Simulation summary

- O5 Sc2 Sr2 (space group C2/m, No. 12): DD-r2SCANH with spin-orbit coupling difference between the lowest direct and fundamental band gaps (E_dir − Eg) in DD-r2SCANH 0.02 eV
- BaCaS2 (space group P4/mmm): r2SCAN meta-GGA theoretical density 3.49 g cm⁻³, energy relative to competing phases 133 meV per atom, E_coh per atom 4.82 eV/atom